Computed values

We ran PBEsol on Fe2InO [I4_1/amd, #141] (remark: not the ground state) and found that its lattice parameter a is 4.648 Å, its cell parameter along the c axis is 11.31 Å, its mass density is 6.594 g/cm^3 and its average nearest-neighbor distance is 2.112 Å.
We ran MS0 on CaZnO2 [Pmmn, #59] and found that its calculated band gap is 2.8 eV.
We ran r2SCAN on RuBi2 [C2/m] and found that its DOS near EF (about ±0.2 eV) is 0.585 states/eV per atom.
We ran r2SCAN on Na2YSbO4 [P2/m, #10] and found that its directionally averaged hole effective mass (harmonic mean) is 0.988 m_e.
When La2NiZn3 [Pmm2] is calculated with r2SCAN, the V/N is 22 Å³ per atom.
When HgMg4Se2Te3 [R3m, #160] (+1.6% uniaxial strain along [11-20]) is calculated with evGW0@r²SCAN, the calculated minimum direct band gap is 1.801 eV.
We ran LDA on KAu2P [I-42d, #122] (-0.75% biaxial strain in the (001) plane) and found that its calculated minimum direct band gap is 0.763 eV.
We ran HSE06 on HfZrO4 [Cmmm, #65] (+0.75% shear strain between [100] and [001]) and found that its calculated minimum direct band gap is 5.337 eV, its directionally averaged hole effective mass (harmonic mean) is 1.846 m_e, its E_strained − E_unstrained is 0.249 meV atom⁻¹ and its tangential stress is 0.838 GPa.
When HfVF6 [I4/mmm] is calculated with rSCAN, the net spin moment is 0.0 μB/atom.
When VPt [Pm-3m, #221] is calculated with GAM, the ΔEf is -0.2 eV/atom.
When Ca2W2N5 [C2/m, #12] (on the lattice of Sr2W2N5) is calculated with vdW-DF-cx, the calculated band gap is 0.0 eV.
We ran MN12-SX on Be3Hg3SeTe5 [P3m1, #156] (+2% uniaxial strain along [0001]) and found that its calculated minimum direct band gap is 0.221 eV.